DFT results

| compound | case | method | mean separation of the defect's phosphorus atom from 3 neighbouring silicon atoms [angstrom] |
|---|---|---|---|
| 4H-carborundum | P_C–Ti_Si center, 4H polytype, 0 charge state, Cs symmetry close to C_3v | HSE06 at r2SCAN's lattice | 2.150 |